First-principles data

crystal	space group	system	functional	remark	result	experimental value
tetragonal BaSrZrSnO6	P4/mmm, No. 123	-	HSE06@PBE	doubtful: the step to a band edge, which was taken from another method's bands, may not hold here	theoretical E_gap 3.67 eV	-
CeAg2Ga2	I4/mmm	-	revPBE	-	highest spin magnetic moment among all atomic sites 0.625 μB	-
orthorhombic Nb2WTaO8	Pmmm, No. 47	-	DFT-PBE	-	density of states within about 0.4 eV of the Fermi energy 0.446 states/eV per atom	-
tetragonal ScNbGe2Te2	P4mm, No. 99	-	PET-OMat-S (machine-learned potential)	-	lowest zone-center optical phonon frequency (negative if imaginary) 87.53 cm⁻¹	-
trigonal WZrSe4	P3m1, No. 156	lattice fixed to that of WPtSe4	rVV10	-	theoretical E_gap 0.00 eV	-
rhombohedral ordered Cd0.2Zn0.8S0.6Se0.4	R3m, No. 160	-	r2SCAN+D4	-	direction-averaged hole mass mh (harmonic mean) 0.409 m₀	-
trigonal K3B2Nb3O12	P31m, No. 157	+2.4% (0001) biaxial strain	PBE0@PBE	-	theoretical min. direct gap 4.652 eV	-
InGa2Al3P6	P31m	-	DFT-r2SCAN	-	conduction-band effective mass 0.31 m₀	-
trigonal ScCu2AlO4	P312, No. 149	-	DFT-PBEsol	-	volumetric mass density 4.860 g/cc; mean distance to the closest neighbouring atom 1.878 Å; a 5.250 Å; c-axis length 11.29 Å; mean Al-site bond distance (CN = 6) 1.932 Å	-
monoclinic Ti3Cr2N5	C2/m, No. 12	+1.6% (010) biaxial strain	MACE-MPA-0 (machine-learned potential)	-	E(ε) − E(0) 6.644 meV per atom; average in-plane stress (tensile positive) 7.010 GPa	-
LiPS3	C2/m	+2% uniaxial strain along [010]	DFT-PBE	-	first-shell P bond distance (max.) 2.158 Å; average Poisson strain -0.559 %	-
monoclinic Zr2SnMoSe8	P2/m, No. 10	-	rVV10	-	average volume per atom 25.8 Å3/atom	-
ThCr2Si2-type LaCo2P2	-	magnetic moments reversed on every other (100) plane	DFT-PBE	-	net spin moment 0.00 μB/atom	LaCo2P2 (I4/mmm): saturation moment per atom = 0.16 μB
rutile SnO2	-	-2.4% (110) biaxial strain	DFT-PBE	-	lowest zone-center optical phonon frequency (negative if imaginary) 72.40 cm⁻¹	-
rhombohedral LuTlPI	R3m, No. 160	-1.2% (0001) biaxial strain	PBE+D3(BJ)	-	lowest zone-center optical phonon frequency (negative if imaginary) 48.38 cm⁻¹	-
MoSe2	-	sheet, biaxial in-plane strain ε = -1%	DFT-PBEsol	without LO-TO splitting	maximum zone-center phonon frequency (no LO-TO splitting) 358 cm⁻¹	-